Computed values

We ran DFT-r2SCAN on Ni6SbAs [Cmmm] and found that its density is 9.574 g/cm3, its mean nearest-neighbour distance is 2.526 Å, its lattice parameter along the a axis is 5.167 Å, its unit cell dimension b is 7.066 Å, its c-axis length is 5.214 Å and its average of the 12 shortest interatomic distances from the As site is 2.546 Å.

When cubic Nb4Rh4Sn3Sb (niobium rhodium tin antimonide) [#215] ((111) plane strained biaxially by -0.5%) is calculated with TM, the DOS within ~0.4 eV of E_F is 0.870 states/eV per atom.

When Sc5FePo6 [P-31m] is calculated with DFT-PBEsol (remark: not the ground state), the density is 8.055 g/cm3, the mean nearest-neighbour distance is 2.933 Å, the lattice parameter along the a axis is 7.393 Å, the c-axis length is 6.684 Å and the average of the 6 shortest interatomic distances from the Po site is 2.978 Å.

When monoclinic Pb6S5 (lead sulfide) [#12] is calculated with DFT-r2SCAN, the mean interatomic distance between sulfur and its 6 nearest neighbouring atoms is 2.962 Å.

When monoclinic In2Ga2Se3Te [#8] ((100) plane strained biaxially by +1%) is calculated with rVV10 (remark: without LO-TO splitting), the top zone-centre optical mode is 256 1/cm.

When hexagonal SrPt2Cu3 intermetallic [#191] is calculated with DFT-r2SCAN (remark: without LO-TO splitting), the top zone-centre optical mode is 233 1/cm.

When tetragonal ZnAg intermetallic [#129] is calculated with DFT (LDA), the DOS within ~0.2 eV of E_F is 0.229 states/eV per atom.

When tetragonal Na4GaBr5 (sodium gallium bromide) [#87] is calculated with LAK, the computed electronic band gap is 3.54 eV.

We ran SCAN on monoclinic Hg2OS [#8] (remark: doubtful: it includes the strain energy of another functional's geometry) and found that its formation energy per atom is -0.17 eV atom⁻¹.

We ran rev-vdW-DF2 on tetragonal AuCuGa4 intermetallic [#123] and found that its computed electronic band gap is 0.00 eV.

When rhombohedral AlBAs2 [#160] (ε = -3% along [1-100], all other strain components zero) is calculated with CAM-B3LYP, the computed minimum direct band gap is 4.521 eV, the E_strained − E_unstrained is 12.25 meV/atom and the uniaxial stress (tension positive) is -6.115 GPa.

We ran rSCAN on tetragonal LaRhNiGa2 intermetallic [#119] (at the lattice parameters of SrRhNiGa2) and found that its DOS within ~0.2 eV of E_F is 0.642 states/eV per atom.

When tetragonal MoAu8 intermetallic [#139] is calculated with PET-OMat-S (machine-learned potential), the formation energy per atom is 0.15 eV atom⁻¹.

When tetragonal ScTi2InN (scandium titanium indium nitride) [#123] is calculated with DFT-HSE06, the computed electronic band gap is 0.00 eV.

When orthorhombic InSnF5 (indium tin fluoride) [#71] is calculated with vdW-DF (remark: doubtful), the hole eff. mass (directional harmonic avg.) is 2.381 mₑ.

When tetragonal Cs2GeF2Cl4 [#139] is calculated with r2SCAN+D3(BJ)-ATM (remark: without LO-TO splitting), the top zone-centre optical mode is 589 1/cm.